Mo-Ag compound Mo5Ag3 (Cmm2) | PET-OMat-S (machine-learned potential) | cell volume per atom 16 Å³/atom
Ga2Al2SbAs3 (P3m1) | r²SCAN | direction-averaged hole mass m_h (harmonic mean) 0.218 m_e
lutetium gallium oxide LuGaO3 (Imma) | r²SCAN | density 8.915 g cm⁻³ | ⟨d_NN⟩ 2.010 Å | unit-cell edge length a 5.321 Å | unit cell dimension b 7.736 Å | unit cell dimension c 5.298 Å | average Lu-site bond length (5 nearest neighbors) 2.249 Å; vs observed: LuGaO3 (phase not stated): density 8.8 g/cm³
Fe-Cu-Ga compound FeCuGa2 (P4/mmm), uniaxial [001] strain of +2.4% | PBEsol+DMFT | maximum PM-phase persistent d-shell moment 1.130 μB | maximum short-time (τ = 0) d-shell moment 1.946 μB | quasiparticle mass enhancement 2.924